* CH3C adsorbed on Mo(111): rev-vdW-DF2 smallest bond length between C of the adsorbate and Mo of the surface 2.11 angstrom, C-C bond length of the adsorbed species 1.51 angstrom, max. C-H bond length (adsorbate) 1.15 angstrom
* CO on β-Mo2N(001) with both Mo and N atoms in the terminating layer: rev-vdW-DF2 smallest bond length between C of the adsorbate and Mo of the surface 2.18 angstrom, smallest bond length between O of the adsorbate and Mo of the surface 2.35 angstrom, internal C-O bond length of the adsorbate 1.28 angstrom